When NaLaHf2O6 in I-42m is calculated with DFT-PBEsol, the lattice constant a is 5.632 Å, the lattice constant c is 8.236 Å, the density is 7.815 g/cm³ and the mean distance to the nearest neighbour is 2.155 Å. When Ti3MoN2 in Imm2, #44 (+3% uniaxial strain parallel to [001]) is calculated with DFT-r2SCAN, the lattice constant a is 4.119 Å, the lattice constant b is 4.176 Å, the lattice constant c is 8.853 Å, the density is 5.835 g/cm³, the mean distance to the nearest neighbour is 2.050 Å and the shortest distance from N to its first shell of neighbours is 2.013 Å.